Task: estimate the r2SCAN meta-GGA result for Mg2IrAu [Fm-3m].
Answer: energy of formation -0.45 eV per atom

Q: What does r2SCAN meta-GGA give for TaW<sub>2</sub>Mo [F-43m]?
A: The energy of formation is -0.12 eV per atom.

Task: estimate the r2SCAN+U result for LiMn3Ti2O10 [P1].
Answer: energy of formation -2.41 eV per atom

Q: What does r2SCAN meta-GGA give for SrAg<sub>5</sub>Ge<sub>2</sub> [Immm]?
A: The energy of formation is -0.13 eV per atom.

Task: estimate the r2SCAN meta-GGA result for KSrScSi<sub>2</sub>O<sub>7</sub> [P2<sub>1</sub>/c].
Answer: energy of formation -3.23 eV per atom

Task: estimate the r2SCAN+U result for Ca<sub>2</sub>CuIrO<sub>6</sub> [P-1].
Answer: energy of formation -1.91 eV per atom

Task: estimate the r2SCAN+U result for Rb3CaNp2O9 [P3m1].
Answer: energy of formation -2.69 eV per atom

Q: What does r2SCAN meta-GGA give for NiAuAl [I4mm]?
A: The energy of formation is -0.37 eV per atom.

Q: What does r2SCAN+rVV10 give for Ca<sub>3</sub>Rh<sub>2</sub>Bi<sub>3</sub> [Cmcm]?
A: The energy of formation is -0.71 eV per atom.

Q: What does r2SCAN meta-GGA give for RhGe<sub>13</sub>Si<sub>17</sub>P [P1]?
A: The energy of formation is 0.00 eV per atom.

Q: What does r2SCAN meta-GGA give for TaNb<sub>6</sub>W<sub>3</sub> [P2<sub>1</sub>/m]?
A: The energy of formation is -0.02 eV per atom.

Task: estimate the r2SCAN meta-GGA result for Th<sub>3</sub>Pt<sub>4</sub> [R-3].
Answer: energy of formation -1.31 eV per atom

Q: What does r2SCAN meta-GGA give for Hf6ZnGa2 [P-62m]?
A: The energy of formation is -0.32 eV per atom.

Task: estimate the r2SCAN meta-GGA result for NiPd3Sb8 [R-3].
Answer: energy of formation -0.29 eV per atom

Task: estimate the r2SCAN+rVV10 result for CsNdMgTe<sub>3</sub> [Cmcm].
Answer: energy of formation -1.47 eV per atom

Q: What does r2SCAN meta-GGA give for SrCaPdO<sub>3</sub> [C2/m]?
A: The energy of formation is -2.30 eV per atom.